We ran DD-PBE0 on HSE06 geometries on an In_Hf center in monoclinic HfO2 (charge +1, spin 1, about C1 symmetry, nucleus: Hf with 7 O at 2.07 to 2.19 Å, 3.7 Å from the atom with the most spin) (remark: a lower, rearranged state exists; the isotropic part lacks core polarization) and found that its A_iso(¹⁷⁷Hf) is -10.9 MHz and its dipolar ¹⁷⁷Hf hyperfine coupling constant T (A∥ = a_iso + 2T) is 0.36 MHz.